compound & space group & case & theory & remark & ¹⁷⁷Hf Fermi contact hyperfine interaction [MHz] & ¹⁷⁷Hf dipolar HFC A$_{dip}$ (A∥ = A$_{iso}$ + 2A_dip) [MHz] \\
\hline
polar orthorhombic HfO$_{2}$ & Pca2$_{1}$, no. 29 & complex formed by Y replacing Hf and an O-site vacancy, charge +2, spin 1/2, on the O site with 3 Hf at a mean 2.10 Å, about C1 symmetry, nucleus: Hf with 7 O at 2.01 to 2.25 Å, 3.09 Å from the atom with the most spin & PBEsol on HSE06 geometries & the electron may be partly the host's own; the isotropic part lacks core polarization & -5.83 & -0.18 \\
ordered Hf$_{0.5}$Zr$_{0.5}$O$_{2}$ & Pc, no. 7 & complex formed by Sr replacing Hf and Ta replacing Hf, polar orthorhombic phase, Hf and Zr in alternate (001) planes, charge 0, spin 1/2, about C1 symmetry, nucleus: Hf with 7 O at 2.03 to 2.26 Å, 2.08 Å from the atom with the most spin & r2SCAN on HSE06 geometries & this charge is never the stable one; the isotropic part lacks core polarization & -22.9 & -0.80 \\
HfSiO4 & I41/amd & Fe on Hf's site, charge +1, spin 7/2, about C1 symmetry, nucleus: Hf with 8 O at 2.06 to 2.30 Å, 3.84 Å from the atom with the most spin & DD-PBE0 on HSE06 geometries & hardly checked against measurements for such a metal; the isotropic part lacks core polarization & -2.54 & -0.12 \\